Simulation summary

formula, space group, system, functional, remark, log10 of the equilibrium concentration of dissolved S in atoms per host atom at 100 °C, log10 of the equilibrium concentration of dissolved S in atoms per host atom at 400 °C, log10 of the equilibrium concentration of dissolved S in atoms per host atom at 800 °C
Al, Fm-3m, "interstitial S, under 1 bar each of H2S and H2, if no compound forms", r2SCAN+rVV10 on rescaled r2SCAN geometries, not checked against measurements, -31.1, -18.3, -12.2
IrO₂, P4₂/mnm, "point defect Sᵢ, S takes a site of O and pushes that atom out, under 1 bar each of H2S and H2, if no compound forms", PBEsol on rescaled r2SCAN geometries, not checked against measurements, -60.7, -35.0, -23.0